With GGA-PBE, we obtain for a neutral Sn interstitial in CdZnSnGeO6 (space group R3) (40-atom cell, from the pure elements) a formation energy of 2.93 eV.